- gas-phase reaction TaCl2(OH)3 → TaCl(OH)3 + Cl: a collision-limit estimate on PBE0-D3(BJ) (remark: not checked against measurements) log10 of an upper bound on the high-pressure rate constant in s⁻¹ (200 °C) -28.1, log10 of an upper bound on the high-pressure rate constant in s⁻¹ (300 °C) -20.1, log10 of an upper bound on the high-pressure rate constant in s⁻¹ (400 °C) -14.5
- gas-phase reaction Cu(hfac)(SMe2) → Cu(hfac) + Me2S, hfac: hexafluoroacetylacetonato: a collision-limit estimate on ωB97M-V//PBE0-D3(BJ) (remark: not checked against measurements) log10 of an upper bound on the high-pressure rate constant in s⁻¹ (200 °C) 2.6, log10 of an upper bound on the high-pressure rate constant in s⁻¹ (300 °C) 5.3, log10 of an upper bound on the high-pressure rate constant in s⁻¹ (400 °C) 7.2
- gas-phase reaction Cu(OAc) → Cu + OAc: a collision-limit estimate on PBE0-D3(BJ) (remark: not checked against measurements) log10 of an upper bound on the high-pressure rate constant in s⁻¹ (200 °C) -17.9, log10 of an upper bound on the high-pressure rate constant in s⁻¹ (300 °C) -11.9, log10 of an upper bound on the high-pressure rate constant in s⁻¹ (400 °C) -7.7
- gas-phase reaction InCl2(OEt) → InCl(OEt) + Cl: a collision-limit estimate on PBE0-D3(BJ) (remark: not checked against measurements) log10 of an upper bound on the high-pressure rate constant in s⁻¹ (200 °C) -22.2, log10 of an upper bound on the high-pressure rate constant in s⁻¹ (300 °C) -15.4, log10 of an upper bound on the high-pressure rate constant in s⁻¹ (400 °C) -10.6